Calculated properties

1. MgPd6Si4 (P-6m2): r2SCAN V/N 15 Å³/atom
2. BaNbS3 (P6_3/mmc): r2SCAN V/N 24 Å³/atom
3. La7HoAg8O16 (P-1): r2SCANh V/N 19 Å³/atom
4. Sr2Pd2Sn (C2/c): r2SCAN+rVV10 V/N 25 Å³/atom
5. Bi5Os2O12 (C2/m): r2SCAN+rVV10 V/N 14 Å³/atom
6. Mg2InCr3S8 (R-3m): r2SCAN V/N 20 Å³/atom
7. TmAgS2 (I41md): r2SCAN V/N 21 Å³/atom
8. IrPt2 (P-3m1): r2SCAN V/N 15 Å³/atom
9. CsBi5S8 (C2/m): HSE06 V/N 30 Å³/atom
10. Pd4Al3 (R-3): r2SCAN V/N 14 Å³/atom
11. Ba3Sr4O7 (R-3m): r2SCAN V/N 19 Å³/atom
12. Ba15MgZr12Ti4O48 (Cm): r2SCANh V/N 14 Å³/atom